Calculated properties

the (111) Li$_{2}$O surface in Fm$\bar{3}$m was studied in r2SCAN+rVV10, where its E$_{surf}$ equals 0.8 J m⁻².

Within r2SCAN, the (201) GaNiV$_{6}$ surface in Pm$\bar{3}$ is found to have an E$_{surf}$ of 2.6 J m⁻².

The (110) surface of MnNiRhIn in F-43m was studied in r2SCAN, where its E$_{surf}$ equals 1.6 J m⁻².

the (100) ordered PbZr$_{0.5}$Ti$_{0.5}$O$_{3}$ surface in I4mm was studied in r2SCAN, where its E$_{surf}$ equals 1.0 J m⁻².

Within r2SCAN, the (113) CuAu-ordered GaSb$_{0.5}$As$_{0.5}$ surface in P$\bar{4}$m2 is found to have an E$_{surf}$ of 0.7 J m⁻².

Within r2SCAN+rVV10, the (102) surface of CuTaF6 in P42/mcm is found to have an E$_{surf}$ of 0.2 J m⁻².

The (101) surface of Sm2Ru5Ga9 in I4/mmm was studied in r2SCAN, where its E$_{surf}$ equals 1.7 J m⁻².

the (111) antifluorite Na$_{2}$S surface in Fm$\bar{3}$m was studied in r2SCAN+rVV10, where its E$_{surf}$ equals 0.4 J m⁻².

the (201) SnCaSr surface in Pnma was studied in r2SCAN, where its E$_{surf}$ equals 0.7 J m⁻².

the (211) Pt$_{8}$Ti surface in I4/mmm was studied in r2SCAN, where its E$_{surf}$ equals 2.1 J m⁻².

Within PBEsol, the (001) VHfGe surface in I4/mmm is found to have an E$_{surf}$ of 2.1 J m⁻².

Within r2SCAN, the (210) A15 SnTa$_{3}$ surface is found to have an E$_{surf}$ of 2.2 J m⁻².

The (110) surface of Cu8Ag in I4/mmm was studied in r2SCAN, where its E$_{surf}$ equals 1.5 J m⁻².

Within r2SCAN+rVV10, the (010) surface of RbNa2P in Pmmn is found to have an E$_{surf}$ of 0.4 J m⁻².

the (041) Ga$_{2}$NiCa surface in Cmcm (no spin) was studied in r2SCAN, where its E$_{surf}$ equals 1.0 J m⁻².

Within r2SCAN, the (331) AlCrCo$_{2}$ surface in Fm$\bar{3}$m is found to have an E$_{surf}$ of 2.8 J m⁻².